Calculated properties

## B20 RuSi, point defect Cl_i
DD-RSH-CAM results
shortest Cl–Si bond length, q = +1: 2.09 Å
shortest Cl–Si bond length, q = 0: 2.09 Å

## sapphire (Al2O3), C_Al–V_Al center, charge 0, spin 1, about C1 symmetry, nucleus: C with 3 O at 1.28 to 1.29 Å, part of the defect, 6.52 Å from the atom with the most spin
HSE results
remark: the ground state is unsure
carbon-13 contact hyperfine coupling: 0.00 MHz
¹³C anisotropic hyperfine parameter b (A∥ = a + 2b): 0.36 MHz
Voronoi spin population of the atom: 0.000 electrons